First-principles data

When Ge3 O8 Zr1 [P2/c] (ordered, space group P2/c, 50% unlike pairs) is calculated with MACE-MPA-0 (machine-learned potential), the total energy with respect to the C222-ordered phase is 8.759 meV atom⁻¹. We ran LDA on Cd2SeTe [C2] (remark: doubtful: it includes the strain energy of another functional's geometry) and found that its total energy with respect to the C222-ordered phase is 2.882 meV atom⁻¹.